First-principles data

manganous carbonate (P2/c) by r²SCAN+U → shear elastic modulus 35 GPa, elastic modulus (E) 94 GPa
ZnBe₃Se₄ (I4̄2m) by r²SCAN+rVV10 → shear elastic modulus 48 GPa, elastic modulus (E) 120 GPa
NiPd₂Sn₄ (R3̄m) by r2SCAN meta-GGA → shear elastic modulus 38 GPa, elastic modulus (E) 102 GPa
Co₂NiPt (Cmcm) by r2SCAN meta-GGA → shear elastic modulus 82 GPa, elastic modulus (E) 220 GPa
LuHfInN (P6₃mc) by GGA-PBEsol → shear elastic modulus 86 GPa, elastic modulus (E) 210 GPa
BaMg3GeN4 (Cm) by r2SCAN meta-GGA → shear elastic modulus 75 GPa, elastic modulus (E) 184 GPa
ferric fluoride (P6₃22) by r²SCAN+U → shear elastic modulus 44 GPa, elastic modulus (E) 107 GPa
BaCuF₄ (I4/mcm) by r²SCAN+U → shear elastic modulus 15 GPa, elastic modulus (E) 43 GPa
LiAuTl (P6₃/mmc) by r2SCAN meta-GGA → shear elastic modulus 9 GPa, elastic modulus (E) 25 GPa
La₄MgW₈O₂₇ (P3̄c1) by r2SCAN meta-GGA → shear elastic modulus 97 GPa, elastic modulus (E) 251 GPa
Be7SiN6 (Pmm2) by r2SCAN meta-GGA → shear elastic modulus 199 GPa, elastic modulus (E) 466 GPa
KIrAs (P4/nmm) by r2SCAN meta-GGA → shear elastic modulus 15 GPa, elastic modulus (E) 38 GPa